First-principles data

monoclinic TiSn₃S₄Se₄ (Cm), Br substituting for S (Br_S) (site 2 of 3), 1-in-8 replacement
functional: LDA
remark: doubtful: it includes the strain energy of another functional's geometry
substitution energy E_sub: -1.05 eV

cubic Si₄GeC₃ (P4̄3m), P substituting for C (P_C), 1-in-12 replacement
functional: rSCAN
remark: doubtful: it includes the strain energy of another functional's geometry
substitution energy E_sub: -0.69 eV

AlB2-type YB₂, C substituting for B (C_B), 1-in-16 replacement
functional: r²SCAN
remark: doubtful
substitution energy E_sub: 0.62 eV

monoclinic Pb₅Sn₂S₄Se₃ (C2), As substituting for S (As_S) (site 1 of 4), 1-in-8 replacement
functional: rev-vdW-DF2
substitution energy E_sub: 1.57 eV

MgZn5O6 (R3), Li substituting for Zn (site 1 of 3), 1 in 20
functional: LDA
substitution energy E_sub: 0.62 eV

Mo3CrN4 (P-6m2), Mn substituting for Cr, 1 in 4
functional: r²SCAN
remark: doubtful
substitution energy E_sub: -0.04 eV

LiAg3O2 (Ibam), Zn substituting for Li, 1 in 4
functional: AM05
substitution energy E_sub: 1.63 eV

tetragonal MgCuAs (P4/nmm), C substituting for As (C_As), 1-in-8 replacement
functional: PET-MAD-S 1.6 (machine-learned potential)
substitution energy E_sub: 3.30 eV

trigonal Ga₃Al₃P₂As₄ (P3m1), Sn substituting for Ga (Sn_Ga) (site 1 of 3), 1-in-9 replacement
functional: GGA-PBE
remark: doubtful: it includes the strain energy of another functional's geometry
substitution energy E_sub: 1.44 eV

trigonal Ti₂HfCN₂ (P3m1), Zr substituting for Hf (Zr_Hf), 1-in-4 replacement
functional: GGA-PBEsol
substitution energy E_sub: 0.25 eV

monoclinic Al₇PAs₆ (Cm), Ge substituting for Al (Ge_Al) (site 1 of 4), 1-in-14 replacement
functional: PBE+D3
substitution energy E_sub: 1.65 eV

Pb2CuTeO6 (I4/m), F substituting for O (1-fold site), 1 in 30
functional: SevenNet-l3i5 (machine-learned potential)
substitution energy E_sub: -1.89 eV

cubic Si₇C (P4̄3m), F substituting for C (F_C), 1-in-4 replacement
functional: GGA-PBE
substitution energy E_sub: -2.39 eV

trigonal Ge₅Si (P3m1), As substituting for Si (As_Si) (site 2 of 2), 1-in-6 replacement
functional: LDA
remark: doubtful: it includes the strain energy of another functional's geometry
substitution energy E_sub: 0.46 eV

monoclinic Pt₂Pd₂GeSi₃ (Pm), Ga substituting for Ge (Ga_Ge), 1-in-4 replacement
functional: GGA-PBE
remark: doubtful: it includes the strain energy of another functional's geometry
substitution energy E_sub: -0.64 eV

trigonal NbW₂C₂N (P3m1), P substituting for N (P_N), 1-in-4 replacement
functional: LDA
substitution energy E_sub: 3.02 eV